Simulation summary

Formula; Symmetry; System; Theory; Remark; Result
RaIrPtSe5O; P1, No. 1; -; mBEEF; -; DOS within ~0.4 eV of E_F 0.614 states/eV per atom
MgTi2Pt2(100); P4/mbm, No. 127; t_film = 11.3 Å; HSE12s; -; calculated band gap 0.00 eV
Pt2NiIn4; R-3m, No. 166; -; PET-OMat-S (machine-learned potential); -; bulk elastic modulus 89 GPa
Ge2SnF8; -; two-dimensional (2D) nanosheet; HISS; -; "calculated width of the largest electronic gap close to E_F 5.735 eV; calculated gap between the highest occupied and lowest unoccupied levels 5.735 eV"
TaIr; Pmma, No. 51; Nb replacing Ir (NbIr) (site 1 of 2), site fraction 1/12; DFT-PBEsol; -; DOS within ~0.4 eV of E_F 0.781 states/eV per atom
MnBiSe2Br; -; (001) thin film, roughly 13 Å in thickness, outermost Bi sites occupied by As; DFT (LDA); -; "DOS within ~0.2 eV of E_F 0.264 states/eV per atom; spin polarization near E_F 69.61 %; largest local spin magnetic moment μ_spin 4.108 μB"
CdZn2Se2Te(11-20); P3m1, No. 156; t_film = 8.4 Å; Stillinger-Weber (force field); -; E_surf 0.78 J m⁻²
GeSb2Se2Te2; Cm; S substituting for Te (next to 3 Ge and 3 Sb), 1 in 12; r2SCAN+rVV10; -; "unit-cell parameter a 7.098 Å; unit cell dimension b 4.098 Å; c-axis lattice parameter 27.30 Å; ⟨d_NN⟩ (dopant site, 6-fold coordination) 3.088 Å; change in average atomic volume -0.822 %"
ZnInGaSnN4; Pm, No. 6; -; DFT-PBEsol; -; "density ρ 6.567 g/cc; mean NN distance 1.999 Å; unit-cell parameter a 4.726 Å; unit cell dimension b 3.362 Å; c-axis lattice parameter 6.758 Å; conventional unit cell angle β 90.02 °"
orthorhombic YNiO3; -; Pd replacing Y (PdY), site fraction 1/8; DFT-r2SCAN; doubtful: the result may have an error that comes from the set-up or the analysis; ⟨d_NN⟩ (dopant site, 8-fold coordination) 2.340 Å
Sr4SiGeO8; F222, No. 22; -; DFT-HSE06; -; ΔE_mix vs. Fddd Sr2GeO4 and Fddd Sr2SiO4 3.246 meV per atom
Mg3PtPd2; P4/mmm, No. 123; Li replacing Pd (LiPd), with 12.5% lithium; DFT-r2SCAN; -; "unit-cell parameter a 3.055 Å; c-axis lattice parameter 10.11 Å; ⟨d_NN⟩ (dopant site, 12-fold coordination) 2.880 Å; change in average atomic volume 0.992 %"
BaSrHgBi2; Cmc21, No. 36; -; DFT-r2SCAN; -; "density ρ 7.521 g/cc; mean NN distance 3.184 Å; unit-cell parameter a 4.956 Å; unit cell dimension b 18.91 Å; c-axis lattice parameter 7.947 Å; Hg–neighbour distance averaged over the 6 closest atoms 3.196 Å"
In3GaSe2S2; Cm; P substituting for Se (next to 1 Ga and 2 In), 1 in 6; r2SCAN+D4; -; "calculated width of the largest electronic gap close to E_F 1.037 eV; calculated gap between the highest occupied and lowest unoccupied levels 0.000 eV"
MgHf4N5; I4/m, No. 87; neutral H in an interstitial position (H_i), 30-atom supercell; SG4; -; DOS within ~0.4 eV of E_F 0.198 states/eV per atom
hexagonal LaH3O3; P63/m; (0001) surface, 5.7 Å film; r2SCAN+D3(BJ)+SOC; -; valence band maximum below the vacuum level 5.73 eV